DFT results

Q: What does DFT-PBEsol give for the (11-20) surface of BaCaS2 in P63/mmc (4.2 Å film)?
A: The surface energy σ is 0.58 J m⁻².

Q: What does hybrid DFT (HSE06) give for tetragonal InPd2Th2(100) surface in P4/mbm (t_film = 11.7 Å)?
A: The electron work function is 3.11 eV.

Q: What does DFT-PBEsol give for orthorhombic Ni2Si in Pmmn?
A: The average DOS within approximately ±0.2 eV of the Fermi level is 0.413 states/eV per atom.

Task: estimate the hybrid DFT (HSE06) result for substitutional bismuth on the antimony site in hexagonal FeZr5Sb3 in P6_3/mcm (1 of 12 replaced) (remark: doubtful: it includes the strain energy of another functional's geometry).
Answer: ΔE_sub 1.11 eV

Measurements on undoped Al2SiO5 (kyanite, P-1) find a band gap of 9.4 eV (300 K, normal-incidence specular reflectance).
Q: What does r²SCANh give for substitutional iron on the silicon site (site 2 of 2) in kyanite (Al2SiO5) in P-1 (1 of 4 replaced)?
A: The calculated widest band gap in the vicinity of the Fermi level is 2.885 eV, the calculated occupied-unoccupied gap is 1.509 eV, the total spin moment per cell is 4 μ_B and the highest spin moment of any atom is 3.397 μ_B.

Q: What does DFT (r2SCAN) give for the (110) surface of Pt3PdNi4 in P4mm (9.5 Å film)?
A: The surface energy σ is 2.15 J m⁻².

Q: What does DFT-PBEsol give for tetragonal AlAu2Ti5(100) surface in I4/mmm (t_film = 4.0 Å)?
A: The surface energy σ is 1.88 J m⁻².

Q: What does DFT-PBEsol give for a (10-10) film of Ca3MnGa3Ge2 (about 12 Å thick (on the ordered crystal's own axes))?
A: The electron work function is 3.00 eV.